With HSE06, we obtain for Nb on Si's site in diamond cubic Si (space group Fd-3m) (net spin 0 μB at charge +1 and 1 μB at charge 0) (remark: other motions may carry the capture; one vibration describes it poorly; such barriers missed their lab check, and real ones can be far lower) a Marcus capture barrier (electron capture at charge +1) of 0.13 eV.
Calculations on Pd on Ga's site in wurtzite GaN (space group P63mc) (net spin 3 μB at charge 0 and 2 μB at charge -1) with HSE06 (remark: such barriers missed their lab check, and real ones can be far lower) yield a Marcus capture barrier (electron capture at charge 0) of 0.27 eV, a classical capture barrier from the configuration-coordinate curves (hole capture at charge -1) of 1.52 eV and a Marcus capture barrier (hole capture at charge -1) of 1.25 eV.
Calculations on the point defect As_O in monoclinic hafnium dioxide (on O bonded to 3 Hf at 2.08 Å on average, magnetization 0 μB per cell at charge +7 and 1 μB per cell at charge +6) with DD-r²SCAN (remark: it has rearranged away from the named sites; one charge is never the lowest (negative U); an unsure charge correction; the carrier changes its orbital on the way; one vibration describes it poorly; such barriers missed their lab check, and real ones can be far lower) yield a Marcus capture barrier (electron capture at charge +7) of 0.27 eV.
Calculations on the point defect Se_C in 4H-carborundum (space group P6_3mc) (C(h) site, total magnetization 1 μ_B (q = +1) and 0 μ_B (q = 0)) with DD-r²SCAN (remark: such barriers missed their lab check, and real ones can be far lower) yield a Marcus capture barrier (electron capture at charge +1) of 0.00 eV and a classical capture barrier from the configuration-coordinate curves (hole capture at charge 0) of 2.43 eV.
With HISS, we obtain for H_i-P_Si in beta-trisilicon tetranitride (spin state with total moment 0 μB for defect charge +2 and 1 μB for defect charge +1, metastable form of the defect at charge +1) (remark: one charge is never the lowest (negative U); the pair isn't bound at some charges; such barriers missed their lab check, and real ones can be far lower) a Marcus capture barrier (electron capture at charge +2) of 0.01 eV, a classical capture barrier from the configuration-coordinate curves (hole capture at charge +1) of 1.09 eV and a Marcus capture barrier (hole capture at charge +1) of 1.60 eV.
With DD-r²SCAN, we obtain for the point defect Bi_Si in alpha-quartz silicon(IV) oxide (space group P3_221) (N↑ − N↓ equivalent to 1 μB at q = 0 and 0 μB at q = -1) (remark: one vibration describes it poorly; other motions may carry the capture; such barriers missed their lab check, and real ones can be far lower) a Marcus capture barrier (hole capture at charge -1) of 1.85 eV.
With HISS, we obtain for the point defect Ca_Zr in monoclinic zirconium oxide (space group P2_1/c) (N↑ − N↓ equivalent to 0 μB at q = 0 and 1 μB at q = -1) (remark: one charge is never the lowest (negative U); the carrier changes its orbital on the way; one vibration describes it poorly; the host also self-traps holes; from an extrapolated curve; such barriers missed their lab check, and real ones can be far lower) a Marcus capture barrier (hole capture at charge -1) of 0.20 eV.